## K2ReCl4F2 in I4/mmm, No. 139
r2SCAN+rVV10 results
average Bader charge of K: 0.88 e
average Bader charge of Re: 2.06 e
average Bader charge of Cl: -0.60 e
average Bader charge of F: -0.70 e

## ordered ScHf0.75Zr0.25N2 in R-3m, No. 166
r²SCAN results
average Bader charge of Sc: 1.78 e
average Bader charge of Hf: 2.16 e
average Bader charge of Zr: 2.06 e
average Bader charge of N: -1.96 e

## Sc2CrVO6 in R3, No. 146
r2SCAN+U results
average Bader charge of Sc: 2.10 e
average Bader charge of Cr: 1.86 e
average Bader charge of V: 1.95 e
average Bader charge of O: -1.33 e

## NaIn2WF8 in C2/m, No. 12
r2SCAN+U results
average Bader charge of Na: 0.92 e
average Bader charge of In: 1.25 e
average Bader charge of W: 2.71 e
average Bader charge of F: -0.77 e

## ZrFe4Pt in F-43m, No. 216
r²SCAN results
average Bader charge of Zr: 1.64 e
average Bader charge of Fe: -0.10 e
average Bader charge of Pt: -1.25 e

## orthorhombic barium indium oxide
r²SCAN results
average Bader charge of Ba: 1.56 e
average Bader charge of In: 1.84 e
average Bader charge of O: -1.36 e

## La12Co5Ge in Immm, No. 71
r²SCAN results
average Bader charge of La: 0.76 e
average Bader charge of Co: -1.45 e
average Bader charge of Ge: -1.88 e

## YCuSnS3 in Pnma, No. 62
r²SCAN results
average Bader charge of Y: 2.02 e
average Bader charge of Cu: 0.49 e
average Bader charge of Sn: 1.10 e
average Bader charge of S: -1.20 e

## C24H24Cu2N6O12 in P-1, No. 2
r2SCAN+rVV10 results
average Bader charge of N: -0.58 e
average Bader charge of H: 0.20 e
average Bader charge of Cu: 1.22 e
average Bader charge of C: 0.31 e
average Bader charge of O: -0.92 e

## Hf3Ti2Ir3 in P6_3/mcm, No. 193
r²SCAN results
average Bader charge of Hf: 1.43 e
average Bader charge of Ti: 1.34 e
average Bader charge of Ir: -2.32 e

## Mg2Pd3Pt in Cmmm
r²SCAN results
average Bader charge of Mg: 1.60 e
average Bader charge of Pd: -0.78 e
average Bader charge of Pt: -0.86 e

## B2 thallium monobromide
r2SCAN+rVV10 results
average Bader charge of Tl: 0.67 e
average Bader charge of Br: -0.67 e